Calculated properties

Crystal & Case & Functional & Remark & Result \\
\hline
gaseous InHEt2 & name: diethylhydridoindium & CCSD(T)//ωB97X-D3(BJ) & not checked against measurements & ionisation energy (vertical) 8.70 eV; first adiabatic ionization energy 7.84 eV; electron affinity E(optimized neutral) − E(optimized anion) 0.40 eV; vertical detachment energy (VDE) of the anion 1.06 eV \\
Si(100)-(2×1), with one H on each dimer atom & etch step (*Si)2(*SiH)SiH + H2O(g) + H2O(g) → (*Si)(*SiH)SiH(OH) + *SiH + H2O(g) (H2O breaking the Si-Si back bond, with a second H2O as the proton's relay), 1.18 nm² cell & transition-state theory on ωB97M-V//r²SCAN+rVV10 with a CCSD(T) cluster correction & r2SCAN+rVV10 missed its lab check on barriers & log10(k/s⁻¹) from the adsorbed state at 25 °C -21.4; log10(k/s⁻¹) from the adsorbed state at 250 °C -7.9; log10(k/s⁻¹) from the adsorbed state at 600 °C -0.8 \\
a-InZnO (In:Zn = 5:1) & Zn atom (bonded to 4 O; 3.74 Å from the defect) at interstitial H (charge -1; as a hydroxyl; nearest metals In at 2.4 Å, In at 2.7 Å, In at 2.7 Å, In at 2.7 Å and In at 2.8 Å) & LAK on r²SCAN geometries & such values missed their lab check; a learned potential made the glass; it may ionize in a larger cell; metals trap two of the electrons, and in HSE06 such forms are almost never as stable as charge +1 & QCC C_Q for Zn-67 -25.3 MHz \\
low quartz (SiO$_{2}$) & silicon–oxygen divacancy (Va$_{\mathrm{Si}}$–Va$_{\mathrm{O}}$), spin-polarized, total moment 1 μB at charge state -1 and 0 μB at charge state -2 & HISS & it has rearranged away from the named sites; this method missed its lab check & (−1/−2) defect level above the top of the valence band 4.80 eV; (−1/−2) defect level below the bottom of the conduction band 4.17 eV \\
amorphous indium gallium zinc oxide with an atomic ratio of In:Ga:Zn = 3:1:2 & 10 non-hydroxyl O atoms (those within 4 Å of the defect) at interstitial H (charge +1; as a hydroxyl; nearest metals In at 2.6 Å, In at 2.7 Å, In at 2.8 Å, Ga at 2.8 Å and In at 2.9 Å) & r2SCAN & not checked against measurements; a learned potential made the glass; without the cell's charged background, about 0.2 eV higher per unit of positive charge & average O 1s XPS binding-energy shift (initial-state approximation, referenced to the same atoms without the defect) 0.08 eV \\
polar orthorhombic (Pca2_1) Hf$_{0.5}$Zr$_{0.5}$O$_{2}$, V on 12.5% of cation sites, compensating cation vacancies on 3.12% of cation sites & unstressed, a single quasi-random Zr$_{14}$Hf$_{13}$V$_{4}$O$_{64}$ supercell, uniform P reversal in which polar and spacer layers trade places & PBEsol & not checked against measurements & energy barrier for polarization reversal 40.5 meV per formula unit; E$_{reversed}$ − E$_{initial}$ (dopants fixed in place) 29.7 meV per formula unit; half the switched polarization along c 43.2 μC/cm2 \\
gaseous TaH2 & name: tantalum dihydride & B2GP-PLYP-D3(BJ)//ωB97X-D3(BJ) & not checked against measurements; a ground state's spin is unsure; spin-contaminated; not a one-electron transition, so may not be a spectrum's first strong band & VEA 0.74 eV; vertical detachment energy (VDE) of the anion 0.84 eV \\
β-Si$_{3}$N$_{4}$(0001) surface terminated with 6.0 NH$_{2}$ and 6.0 NH per nm² & band of the Si-N stretch of NH2 bonded to Si (mixed with the motion of the slab's own bonds; one mode per cell) at the reacting site before the step N-H* + SiMe3Cl → N-SiMe2Cl* + CH4, 1.5 nm² surface cell & rev-vdW-DF2 & not checked against measurements & IR intensity per cell with the field normal to the surface 20 km/mol \\